Computed values

Within GGA-PBEsol, C11b MoSi2 is found to have a D(E) averaged from about 0.4 eV below to about 0.4 eV above EF of 0.120 states/eV per atom.

orthorhombic platinum palladium silicide PtPdSi2 [#31] was studied in r2SCAN meta-GGA, where its D(E) averaged from about 0.4 eV below to about 0.4 eV above EF equals 0.254 states/eV per atom.

Within GFN1-xTB (tight binding), N substituting for C (site 1 of 2) in Si2CGe [Cm] (25% N) is found to have a D(E) averaged from about 0.4 eV below to about 0.4 eV above EF of 0.206 states/eV per atom.

Within GGA-PBE, Co_Cr in hexagonal strontium chromium nitride Sr3CrN3 [#176] (1-in-4 replacement) is found to have a D(E) averaged from about 0.4 eV below to about 0.4 eV above EF of 0.349 states/eV per atom, a spin polarization near the Fermi level of -17.56 %, a total magnetic moment per cell of 0.898 μ_B and a highest spin moment of any atom of 0.622 μ_B.

GaB2As3 [P3m1] was studied in r2SCAN meta-GGA, where its D(E) averaged from about 0.4 eV below to about 0.4 eV above EF equals 0.064 states/eV per atom.

hexagonal tantalum niobium vanadium nitride Ta2NbV3N6 [#174] was studied in GGA-PBEsol, where its D(E) averaged from about 0.4 eV below to about 0.4 eV above EF equals 0.237 states/eV per atom and its formation energy referenced to the P-6 phases of TaVN2 and NbVN2 equals -5.013 meV atom⁻¹.

monoclinic Hf6CN3 [#6] was studied in RPBE, where its D(E) averaged from about 0.4 eV below to about 0.4 eV above EF equals 0.430 states/eV per atom.

orthorhombic ruthenium manganese oxide RuMnO4 [#65] was studied in DFT-LDA (remark: doubtful), where its D(E) averaged from about 0.4 eV below to about 0.4 eV above EF equals 0.578 states/eV per atom, its spin polarization near the Fermi level equals 2.69 % and its highest spin moment of any atom equals 2.022 μ_B.

Ge substituting for As in Zr2AlAsTe2 [P-4m2] (12.5% Ge) was studied in PBE+D3(BJ), where its D(E) averaged from about 0.4 eV below to about 0.4 eV above EF equals 0.270 states/eV per atom.

Within GGA-PBE, a vanadium substitutional on Hf in trigonal hafnium titanium molybdenum nitride HfTi2MoN4 [#156] (1-in-4 replacement) is found to have a D(E) averaged from about 0.4 eV below to about 0.4 eV above EF of 0.514 states/eV per atom.

Within vdW-DF, Ge_P (4-fold site) in rhombohedral InBP2 [#160] (1-in-14 replacement) is found to have a D(E) averaged from about 0.4 eV below to about 0.4 eV above EF of 0.185 states/eV per atom.

Neutral Vac_Ru in tetragonal barium copper ruthenium arsenide BaCuRuAs2 [#119] (25-site supercell) was studied in r2SCAN meta-GGA, where its D(E) averaged from about 0.4 eV below to about 0.4 eV above EF equals 0.664 states/eV per atom.

Within GGA-PBE, neutral Vac_Al in trigonal In2AlNSb2 [#156] (24-site supercell) is found to have a D(E) averaged from about 0.4 eV below to about 0.4 eV above EF of 0.323 states/eV per atom.

Fe_Co in trigonal CoNiCu intermetallic [#156] (25% Fe-doped) was studied in GGA-PBE, where its D(E) averaged from about 0.4 eV below to about 0.4 eV above EF equals 1.002 states/eV per atom, its spin polarization near the Fermi level equals -62.30 %, its total magnetic moment per cell equals 9.884 μ_B and its highest spin moment of any atom equals 2.722 μ_B.

Within GGA-PBE, a neutral Nb-on-In antisite in NbIn3N4 [Pm-3m] (32-atom cell) is found to have a D(E) averaged from about 0.4 eV below to about 0.4 eV above EF of 0.314 states/eV per atom.

Sn_P in monoclinic Mo2PAs3 [#8] (1-in-6 replacement) was studied in GGA-PBE, where its D(E) averaged from about 0.4 eV below to about 0.4 eV above EF equals 0.361 states/eV per atom.